First-principles data

Task: estimate the PBEsol + transition-state theory with r2SCAN vibrations result for a vacancy on the Hf sublattice at the Hf/Si-terminated (001) facet of HfSi2 (C49) (unreconstructed) (remark: the same calculation in r2SCAN missed its lab check on pure metals' adatoms; its lowest form is Si vacancy plus Si on Hf's site; a lower path may exist; this ideal face wouldn't be stable in equilibrium).
Answer: log10[Dd (cm²/s)] along [100] at T = 300 °C -18.8, log10 of the surface-layer thickness–diffusivity product for mass transport (δD, cm^3 s^-1), 100 °C, along [100], at exact stoichiometry -47.4, log10 of the surface-layer thickness–diffusivity product for mass transport (δD, cm^3 s^-1), 300 °C, along [100], at exact stoichiometry -33.5 and log10 of the surface-layer thickness–diffusivity product for mass transport (δD, cm^3 s^-1), 400 °C, along [100], at exact stoichiometry -29.7

Q: What does PBEsol + transition-state theory with r2SCAN vibrations give for the Si adatom on Lu/Si-terminated CrB-type LuSi(001) (ideal cut) (remark: the same calculation in r2SCAN missed its lab check on pure metals' adatoms; this ideal face wouldn't be stable in equilibrium)?
A: The log10[Dd (cm²/s)] along [100] at T = 300 °C is -14.5.

Task: estimate the PBEsol + transition-state theory with r2SCAN vibrations result for Re-Al divacancy in Re2Al (space group I4/mmm) (remark: the same calculation in r2SCAN missed its lab check on diffusion in compounds; a lower path may exist).
Answer: base-10 logarithm of the c-axis defect diffusivity in cm²/s at 300 °C -40.3

Task: estimate the PBEsol + transition-state theory with r2SCAN vibrations result for surface V_Al on RhAl(210) (CsCl prototype, Al termination) (most stable termination, unreconstructed) (remark: the same calculation in r2SCAN missed its lab check on pure metals' adatoms).
Answer: log10[Dd (cm²/s)] along [001] at T = 300 °C -12.8, log10 of the surface-layer thickness–diffusivity product for mass transport (δD, cm^3 s^-1), 100 °C, along [001], at exact stoichiometry -32.1, log10 of the surface-layer thickness–diffusivity product for mass transport (δD, cm^3 s^-1), 300 °C, along [001], at exact stoichiometry -24.1 and log10 of the surface-layer thickness–diffusivity product for mass transport (δD, cm^3 s^-1), 400 °C, along [001], at exact stoichiometry -21.8

Task: estimate the RPBE + transition-state theory with r2SCAN vibrations result for V_Ca–V_Si complex in CaSi2 (calcium disilicide) (space group R-3m, no. 166) (remark: the same calculation in r2SCAN missed its lab check on diffusion in compounds; a lower path may exist).
Answer: base-10 logarithm of the c-axis defect diffusivity in cm²/s at 300 °C -24.0

Q: What does PBEsol + transition-state theory with r2SCAN vibrations give for V_Al–V_Zr complex in Al3Zr (zirconium trialuminide) (space group Pm-3m, no. 221) (remark: the same calculation in r2SCAN missed its lab check on diffusion in compounds; a lower path may exist)?
A: The log₁₀ of the defect's own diffusivity (cm²/s, not multiplied by defect concentration) at 300 °C is -21.4.

Q: What does r2SCAN + transition-state theory with r2SCAN vibrations give for V_Zr–V_Si complex in ZrSi2 (zirconium disilicide) (space group Cmcm, no. 63) (remark: this method missed its lab check on diffusion in compounds; a lower path may exist)?
A: The log10 of the defect diffusion coefficient along the a axis in cm²/s at 300 °C is -21.8.

Task: estimate the RPBE + transition-state theory with r2SCAN vibrations result for a Sc vacancy in ScSi (scandium monosilicide) (space group Cmcm, no. 63) (remark: the same calculation in r2SCAN missed its lab check on diffusion in compounds).
Answer: log10(D_defect,b / cm² s⁻¹) at 300 °C -23.6

Q: What does r2SCAN + transition-state theory with r2SCAN vibrations give for Si–vacancy pair on the Mo sublattice in Mo5Si3 (pentamolybdenum trisilicide) (space group I4/mcm, no. 140) (remark: this method missed its lab check on diffusion in compounds; a lower path may exist)?
A: The log10 D_defect (cm²/s) at 300 °C, in-plane (⊥ c) is -37.2.

Task: estimate the RPBE + transition-state theory with r2SCAN vibrations result for Y-Si divacancy in YSi (space group Cmcm) (remark: the same calculation in r2SCAN missed its lab check on diffusion in compounds; a lower path may exist).
Answer: log10 of the defect diffusion coefficient along the a axis in cm²/s at 300 °C -16.5

Task: estimate the PBEsol + transition-state theory with r2SCAN vibrations result for a single Si adatom on the Rh/Si-terminated surface of the MnP-type RhSi(101) slab (most stable of the surface-atom displacements tried in the original surface cell) (remark: the same calculation in r2SCAN missed its lab check on pure metals' adatoms; a lower path may exist).
Answer: log10 of the in-plane defect diffusivity perpendicular to [010] in cm²/s at 300 °C -9.1, lg(δD) for surface mass transport, δD in cm³/s, T = 100 °C, across [010], stoichiometric crystal -34.4, lg(δD) for surface mass transport, δD in cm³/s, T = 300 °C, across [010], stoichiometric crystal -25.6 and lg(δD) for surface mass transport, δD in cm³/s, T = 400 °C, across [010], stoichiometric crystal -23.1

Task: estimate the RPBE + transition-state theory with r2SCAN vibrations result for Ti–vacancy pair on the Si sublattice in TiSi (titanium monosilicide) (space group Pnma, no. 62) (remark: the same calculation in r2SCAN missed its lab check on diffusion in compounds; uses lower magnetic states in which it wasn't relaxed).
Answer: log10(D_defect,b / cm² s⁻¹) at 300 °C -14.2